Simulation summary

| compound | system | functional | remark | result |
|---|---|---|---|---|
| 4H-SiC(0001):H | reaction SiH4(g) + H* → SiH3* + H2(g) (exchange with a surface group; the molecule's Si atom gives one of its own H atoms to the leaving group, and takes the surface's) at a surface Si atom, lateral cell area of 0.98 nm² | HSE06-D3(BJ)//r2SCAN+rVV10 | not checked against measurements | activation barrier relative to the adsorbed state 2.41 eV; apparent barrier referenced to separated reactants 2.20 eV; overall reaction barrier, maximum energy rise from any state to a subsequent state, including product desorption 2.41 eV |
| α-quartz SiO2(10-10) with 7.6 vicinal silanols per nm² | etch step (*O)3SiF + HF(g) → (*O)2SiF2 + *OH (HF breaking the Si-O back bond), 1.31 nm² cell | r2SCAN+rVV10 | this method missed its lab check on barriers; a lower path may exist | activation barrier relative to the adsorbed reactants 1.78 eV; ΔE‡ measured from the separated reactants 1.02 eV; reverse barrier 1.49 eV |
| (11-20) face of alpha-AlF3 | ligand transfer F* + HI → I* + HF, which hands I to a top Al atom (originally bonded to 5 F), A = 1.39 nm² per surface cell | ωB97M-V//r2SCAN+rVV10 | r2SCAN+rVV10 missed its lab check on barriers | activation barrier relative to the adsorbed state 0.59 eV; energy of the TS referenced to the separated reactants 0.01 eV; reverse barrier from the adsorbed products 0.66 eV |
| H-terminated InN(0001) apart from the reaction site | reaction H2O(g) + Cl* → OH* + HCl(g) (exchange with a surface group; the molecule's H atom bonds to the surface group's Cl atom, and the rest of the molecule stays on the surface) at a surface In atom, 75% H coverage of the top-layer atoms, H bonded to a neighbouring In, lateral cell area 1.30 nm² | r2SCAN+rVV10 | not checked against measurements; no saddle was found | activation barrier relative to the adsorbed state 2.04 eV |
| LiF(100) | ligand transfer F* + BCl3 → Cl* + BFCl2, which hands Cl to a top Li atom (originally bonded to 5 F), 1.18 nm² cell | RPBE//r2SCAN+rVV10 | r2SCAN+rVV10 missed its lab check on barriers; a lower path may exist; the saddle may be that of another motion | activation barrier relative to the adsorbed state 0.26 eV; energy of the TS referenced to the separated reactants 0.42 eV; reverse barrier from the adsorbed products 0.39 eV |
| (11-20) face of GaN, otherwise bare | reaction NH3(g) + Cl* → NH2* + HCl(g) (exchange with a surface group; the molecule's H atom bonds to the surface group's Cl atom, and the rest of the molecule stays on the surface) at a surface Ga atom, an adjacent nitrogen terminated by hydrogen, lateral cell area 1.14 nm² | HSE06-D3(BJ)//r2SCAN+rVV10 | not checked against measurements; no saddle was found; the barrier may be largely the molecule's release from another site | energy barrier relative to the adsorbed reactants 2.96 eV |
| non-crystalline Ga2O3 | reaction Ga-O + H2 → Ga-H + H-O of one molecule with one Ga-O bond, at the bond giving the lowest saddle point located | PBE0-D3(BJ) on r2SCAN+rVV10 geometries | barely checked against measurements; a learned potential made the glass; probably about 0.2 eV too low, to judge by coupled cluster on molecules; the search is unsure in glasses with a metal; reducing the cations instead may be far more favourable | activation energy relative to the molecule's lowest-energy state next to the bond 0.24 eV |
| otherwise adsorbate-free GaP(001)-2×4 with cation–anion mixed dimers | reaction AsH2C(CH3)3(g) + CH3* → AsHC(CH3)3* + CH4(g) (exchange with a surface group; the molecule's H atom bonds to the surface group's C atom, and the rest of the molecule stays on the surface) at a surface Ga atom, an adjacent phosphorus terminated by hydrogen, lateral cell area 2.36 nm² | r2SCAN+rVV10 | not checked against measurements; the barrier may be largely the molecule's release from another site | energy barrier relative to the adsorbed reactants 1.84 eV; E(TS) − E(separated reactants) 0.82 eV; reverse barrier from the adsorbed products 2.22 eV |
| hydroxylated α-Al2O3(0001) slab carrying 15.3 bridging OH groups per square nanometre | reaction O-AlH2(NMe3)* + H2O → O-AlH(OH)(NMe3)* + H2 (co-reactant's ligand exchange; following O-H* + AlH3(NMe3) → O-AlH2(NMe3)* + H2; the grafted Al is bonded to one O and one OH of the surface), lateral cell size 1.37 nm² | RPBE//r2SCAN+rVV10 | r2SCAN+rVV10 missed its lab check on barriers | energy barrier relative to the adsorbed reactants 0.66 eV; E(TS) − E(separated reactants) 0.42 eV; reverse barrier from the adsorbed products 1.16 eV |
| non-crystalline GeSe | reaction Ge-Se + H2 → Ge-H + H-Se of one molecule with one Ge-Se bond, mean from a sample of 3 typical bonds | rev-vdW-DF2 on r2SCAN+rVV10 geometries | barely checked against measurements; a learned potential made the glass; probably about 0.2 eV too low, to judge by coupled cluster on molecules; many such bonds gave no path; at some sites the attacked bond doesn't fully break | activation energy relative to the molecule's lowest-energy state next to the bond 1.47 eV |
| Si(001)-(2×1):H surface with SB steps of the rebonded type, bare only at the reaction site | reaction CH3* + H* → CH4(g) (recombinative desorption) at the two atoms of the upper terrace's last dimer (Si-CH3 and Si-H), lateral cell area of 4.73 nm² | HSE06-D3(BJ)//r2SCAN+rVV10 with a CCSD(T) cluster correction | r2SCAN+rVV10 missed its lab check on barriers; a bare dimer is flat rather than buckled in some state | Ea 3.09 eV |
| fluorinated rutile GeO2(110), with 5.6 terminal F and 5.6 bridging F per nm² | etch step *GeF + *O + HF(g) + HF(g) → *GeF-F + *O-H + HF(g) (HF splitting its H-F bond over GeF and O, with a second HF as the proton's relay), 1.07 nm² cell | rev-vdW-DF2//r2SCAN+rVV10 | not checked against measurements; other bonds change too; sensitive to the slab's thickness | activation barrier relative to the adsorbed reactants 2.21 eV; ΔE‡ measured from the separated reactants 1.57 eV; reverse barrier from the adsorbed products 0.62 eV |
| unpassivated Rh(111) surface | reaction Pt(MeCp)Me3 → Pt(MeCp)Me2* + Me* (dissociative adsorption), lateral cell area of 0.99 nm² | RPBE//r2SCAN+rVV10 | r2SCAN+rVV10 missed its lab check on barriers; a barrierless path may exist; a lower path may exist; its electronic state is in doubt; r2SCAN+rVV10's magnetism here may be an artefact | activation barrier relative to the adsorbed state 0.74 eV; apparent barrier referenced to separated reactants 1.34 eV; reverse barrier 0.22 eV; energetic span of the reaction path (largest rise from any state to a later one) 1.34 eV |
| hydrogenated amorphous silicon, with 10% H (modelled as H12Si108) | reaction Si-Si + H2S → Si-SH + H-Si of one molecule with one Si-Si bond, at one 2.41 Å bond picked as typical, with the attacked Si bonded to 4 Si, and the leaving Si to 4 Si at angles of 90°, 107° and 118° to the bond | PBE0-D3(BJ) on r2SCAN+rVV10 geometries | barely checked against measurements; a learned potential made the glass; probably about 0.2 eV too low, to judge by coupled cluster on molecules | activation energy relative to the molecule's lowest-energy state next to the bond 1.29 eV |
| β-Si3N4(0001) with 6.0 OH and 6.0 NH per nm² | etch step (*N)2SiF2 + HF(g) → (*N)SiF3 + *NH (HF breaking the Si-N back bond; once the site has reacted with 1 HF; the site also has a dative bond to *NH2), 1.50 nm² cell | RPBE//r2SCAN+rVV10 | r2SCAN+rVV10 missed its lab check on barriers; the saddle covers only part of the step; the surface is metastable, as it has a lower form | activation barrier relative to the adsorbed reactants 0.97 eV; ΔE‡ measured from the separated reactants 0.59 eV; reverse barrier 0.62 eV |
| InP (110) surface, otherwise clean | reaction Ga(C2H5)2* → GaC2H5* + H* + C2H4(g) (β-hydride elimination; the group's β H atom goes to a surface In atom that is bonded to its site) at two bonded surface atoms (In-H and P-Ga(C2H5)2), lateral cell area of 1.47 nm² | r2SCAN+rVV10 | not checked against measurements | forward barrier from the beginning of the reaction path 1.74 eV; reverse barrier from the adsorbed products 0.11 eV; overall reaction barrier, maximum energy rise from any state to a subsequent state, including product desorption 1.98 eV |
| hydroxylated hexagonal La2O3(0001) surface with 10.0 OH/nm² | reaction O-H* + AlMe3 → O-AlMe2* + CH4 (first ligand exchange), lateral cell area of 1.20 nm² | rev-vdW-DF2//r2SCAN+rVV10 | r2SCAN+rVV10 missed its lab check on barriers | activation barrier relative to the adsorbed state 0.72 eV; apparent barrier referenced to separated reactants -1.30 eV |
| clean Ge(001) 2×1 | reaction SiH2Cl2(g) → SiHCl2* + H* (dissociative adsorption; SiHCl2 goes to the Ge atom and H to the Ga atom) at the two atoms of one dimer (bare Ge and bare Ga), lateral cell area of 2.56 nm² | RPBE//r2SCAN+rVV10 | r2SCAN+rVV10 missed its lab check on barriers; a lower path may exist | activation barrier relative to the adsorbed state 0.52 eV; apparent barrier referenced to separated reactants 0.85 eV; reverse barrier 1.16 eV; energetic span of the reaction path (largest rise from any state to a later one) 0.85 eV |
| non-crystalline Ta2O5 | reaction Ta-O + CH3OH → Ta-OCH3 + H-O of one molecule with one Ta-O bond, at a typical Ta–O–Ta linkage of 145°, breaking bond 1.84 Å, target Ta bonded to 6 O, leaving O to 2 Ta | r2SCAN+rVV10 | barely checked against measurements; a learned potential made the glass; other bonds change too; probably about 0.2 eV too low, to judge by coupled cluster on molecules; the search is unsure in glasses with a metal; includes the molecule's move from another atom, where it may react more easily; the attacked bond doesn't fully break; a higher saddle may lie on the way; the search may have missed a lower form | activation energy relative to the molecule's lowest-energy state next to the bond 1.37 eV |
| Ge(110) with one H bonded to every outermost Ge atom | etch step Cl2(g) → Cl (on a further H) + Cl (on the site's own Ge and its neighbour Ge), with the surface's Ge-Ge (the named bond) and Ge-Ge and Ge-H parted, which frees HCl (the first reaction of Cl2 near the Ge-Ge back bond of (*Ge)(*GeH)GeCl2; once the site has reacted with 1 HCl), A = 1.36 nm² per surface cell | RPBE//r2SCAN+rVV10 | r2SCAN+rVV10 missed its lab check on barriers; a lower path may exist; another bond may react more easily | activation barrier relative to the adsorbed state 0.38 eV; energy of the TS referenced to the separated reactants 0.46 eV; reverse barrier 1.94 eV; effective barrier, defined as the largest rise from any state to a later state 0.46 eV |
| fluorinated m-ZrO2(-111), F areal density 18.0 × 10¹⁴ cm⁻² | ligand transfer F* + AlCl2(CH3) → Cl* + AlFCl(CH3), which hands Cl to a top Zr atom (originally bonded to 5 F and 3 O), A = 1.33 nm² per surface cell | rev-vdW-DF2//r2SCAN+rVV10 | r2SCAN+rVV10 missed its lab check on barriers; a higher saddle may lie on the way; the barrier may be largely the molecule's release from another site; the starting site has a lower form; the surface is metastable, as it has a lower form | activation barrier relative to the adsorbed state 0.46 eV; energy of the TS referenced to the separated reactants -0.68 eV; reverse barrier from the adsorbed products 0.44 eV |
| unpassivated Pt(111) surface | reaction F* + BF2* → BF3 (ligand's removal by a reducing agent's fragment; following BF3 → BF2* + F*; the grafted B is bonded to one Pt of the surface), lateral cell area of 1.07 nm² | RPBE//r2SCAN+rVV10 | not checked against measurements; its electronic state is in doubt; the saddle may be that of another motion | Ea 0.27 eV; reverse barrier from the adsorbed products 1.71 eV; overall reaction barrier, maximum energy rise from any state to a subsequent state, including product desorption 0.27 eV |
| otherwise clean GaAs(110), strained by −3.0% in its plane | reaction CH3* + H* → CH4(g) (recombinative desorption) at two bonded surface atoms (Ga-CH3 and As-H), 1.27 nm² cell | HSE06-D3(BJ)//r2SCAN+rVV10 | r2SCAN+rVV10 missed its lab check on barriers; a higher saddle may lie on the way | Ea 1.56 eV; reverse barrier from the adsorbed products 1.94 eV |
| non-crystalline MgSiO3 | reaction Si-O + HBr → Si-Br + H-O of one molecule with one Si-O bond, one site chosen for a low-lying TS, bond length 1.64 Å, attacked Si neighbors: 4 O, leaving O neighbors: 2 Si + 1 Mg, angles to the bond: 124°, 130° | r2SCAN+rVV10 | barely checked against measurements; a learned potential made the glass; other bonds change too; probably about 0.2 eV too low, to judge by coupled cluster on molecules; the search is unsure in glasses with a metal; includes the molecule's move from another atom, where it may react more easily | activation energy relative to the molecule's lowest-energy state next to the bond 0.96 eV |